Compound  Symmetry  System  Method  Result
Pt2Hf3Se10  C2/m  -  HSEsol  computed smallest direct gap 1.171 eV
double perovskite AuAgCs2Cl6(100) slab  I4/mmm  10.8 Å thick film  DFT-LDA  ionization energy 6.4 eV
PdCs2TeO6(11-20) slab  P-3m1  12.8 Å thick film  HSE06 hybrid DFT  computed band gap 3.4 eV
TcP3  Pnma  (010) surface, 7.7 Å film  PET-OMat-S (machine-learned potential)  surface energy 1.4 J/m²